Calculated properties

Q: What does the learned potential PET-MAD (on structures that it relaxed and DFT didn't) give for CaMg2As2 (space group P-3m1) (ion: Mg, by: vacancy)?
A: The MLIP energy barrier for magnesium migration via the vacancy mechanism is 0.57 eV and the ML-potential V_Mg diffusion barrier E_mig for transport in all three directions is 3.77 eV.